Simulation summary

Formula	Space group	Case	Method	Remark	Result
Ni₅Al₃	Cmmm, #65	vacancy on the aluminum sublattice (V(Al)), axes labelled so that a is shorter than b	RPBE + transition-state theory with r2SCAN vibrations	the same calculation in r2SCAN missed its lab check on diffusion in compounds; a lower path may exist	lg D of the migrating defect in the [100] direction (a axis), D in cm² s⁻¹, 300 °C -19.4
Al adatom on Al/Cu-terminated D513 Cu2Al3(10-10)	-	unreconstructed surface, lowest-energy termination	RPBE + transition-state theory with r2SCAN vibrations	the same calculation in r2SCAN missed its lab check on pure metals' adatoms; this ideal face wouldn't be stable in equilibrium	log10 of the defect diffusion coefficient in cm²/s at 300 °C perpendicular to [010] -6.3
Ru2Al3	I4/mmm	Ru-Al divacancy	RPBE + transition-state theory with r2SCAN vibrations	the same calculation in r2SCAN missed its lab check on diffusion in compounds; a lower path may exist; uses lower magnetic states in which it wasn't relaxed	log10(D_defect,c / cm² s⁻¹) at 300 °C -20.4
Ru	P63/mmc	Ru divacancy	r2SCAN + transition-state theory with r2SCAN vibrations	this method missed its lab check on diffusion in compounds, but not in pure metals	log10(D_defect,c / cm² s⁻¹) at 300 °C -13.5
the Al vacancy on Al-terminated D022 Al3Hf(101)	-	ideal cut, lowest-energy termination	RPBE + transition-state theory with r2SCAN vibrations	the same calculation in r2SCAN missed its lab check on pure metals' adatoms	log₁₀(D∥ / cm² s⁻¹) of the defect at 300 °C, parallel to [010] -5.9; log10 surface mass diffusivity δD [cm³/s], stoichiometric crystal, [010] direction, 100 °C -17.9; log10 surface mass diffusivity δD [cm³/s], stoichiometric crystal, [010] direction, 300 °C -15.0; log10 surface mass diffusivity δD [cm³/s], stoichiometric crystal, [010] direction, 400 °C -14.2
AuAl	P21/m	Au-Al divacancy, cell with β = 92°	r2SCAN + transition-state theory with r2SCAN vibrations	this method missed its lab check on diffusion in compounds; a lower path may exist	log10 of the defect's own diffusion coefficient in cm²/s at 300 °C across (100) -9.0
CuAl	C2/m, #12	vacancy on the copper sublattice (V(Cu)), cell_angle_beta 125	r2SCAN + transition-state theory with r2SCAN vibrations	this method missed its lab check on diffusion in compounds	lg D of the migrating defect in the [100] direction (a axis), D in cm² s⁻¹, 300 °C -13.3
LiAl (lithium aluminide)	Fd3̄m, #227	V_Li–V_Al complex	RPBE + transition-state theory with r2SCAN vibrations	the same calculation in r2SCAN missed its lab check on diffusion in compounds; its lowest form is 2 × Li vacancy plus Li on Al's site; a lower path may exist	log10(D_defect / cm² s⁻¹) at 300 °C -12.0
adatom of zirconium on the L12 Zr₃Al(100) surface terminated by both aluminum and zirconium	-	outermost atoms shifted to the lowest-energy configuration found without enlarging the as-cut cell	r2SCAN + transition-state theory with r2SCAN vibrations	this method missed its lab check on pure metals' adatoms; its lowest form is Zr on Al's site plus Al adatom; may include the magnetism of the slab's underside; uses lower magnetic states in which it wasn't relaxed	log₁₀(Dd / cm² s⁻¹) at 300 °C -10.6; log10 surface mass diffusivity δD [cm³/s], stoichiometric crystal, 100 °C -39.4; log10 surface mass diffusivity δD [cm³/s], stoichiometric crystal, 300 °C -28.9; log10 surface mass diffusivity δD [cm³/s], stoichiometric crystal, 400 °C -26.0
tantalum adatom on the aluminum-terminated (101) face of D022-type Al₃Ta	-	unreconstructed surface, lowest-energy termination	r2SCAN + transition-state theory with r2SCAN vibrations	this method missed its lab check on pure metals' adatoms; its lowest form is Ta on Al's site plus Al adatom; a lower path may exist; this ideal face wouldn't be stable in equilibrium	log10 of the defect diffusion coefficient in cm²/s at 300 °C perpendicular to [010] -23.6; log10 of the surface mass-transport diffusivity δD (cm³/s) at 100 °C across [010], stoichiometric crystal -45.6; log10 of the surface mass-transport diffusivity δD (cm³/s) at 300 °C across [010], stoichiometric crystal -33.3; log10 of the surface mass-transport diffusivity δD (cm³/s) at 400 °C across [010], stoichiometric crystal -29.9
Zr vacancy on Al-terminated L12 Al3Zr(110)	-	unreconstructed surface, lowest-energy termination	PBEsol + transition-state theory with r2SCAN vibrations	the same calculation in r2SCAN missed its lab check on pure metals' adatoms; a lower path may exist	log₁₀(D∥ / cm² s⁻¹) of the defect at 300 °C, parallel to [001] -24.4; log10 surface mass diffusivity δD [cm³/s], stoichiometric crystal, [001] direction, 100 °C -62.9; log10 surface mass diffusivity δD [cm³/s], stoichiometric crystal, [001] direction, 300 °C -43.3; log10 surface mass diffusivity δD [cm³/s], stoichiometric crystal, [001] direction, 400 °C -37.9
single titanium atom adsorbed on the Si/Ti-terminated (001) face of TiSi in the FeB structure	-	unreconstructed surface, lowest-energy termination	PBEsol + transition-state theory with r2SCAN vibrations	the same calculation in r2SCAN missed its lab check on pure metals' adatoms; its lowest form is Ti on Si's site plus Si adatom; uses lower magnetic states in which it wasn't relaxed; this ideal face wouldn't be stable in equilibrium	log₁₀(D∥ / cm² s⁻¹) of the defect at 300 °C, parallel to [010] -7.3; log10 surface mass diffusivity δD [cm³/s], stoichiometric crystal, [010] direction, 100 °C -38.2; log10 surface mass diffusivity δD [cm³/s], stoichiometric crystal, [010] direction, 300 °C -28.5; log10 surface mass diffusivity δD [cm³/s], stoichiometric crystal, [010] direction, 400 °C -25.8